First-principles data

CuGeSbTe in R3m (pH: 0) was studied in RPBE (remark: relaxed again to a volume 9% larger than its try's), where its electrosorption potential of H in RPBE equals -0.82 V and its electrosorption valency of H (RPBE) equals 0.80.